Calculated properties

crystal & symmetry & case & functional & calculated electronic band gap [eV] \\
\hline
MgBeMn2Te4 & Cm & +4.5% uniaxial strain along [010] & r2SCAN50 & 4.81 \\